First-principles data

Within GGA-PBEsol, monoclinic YScAu₄ (C2/m) is found to have a mean distance between the gold site and the 10 closest atoms of 2.942 Å.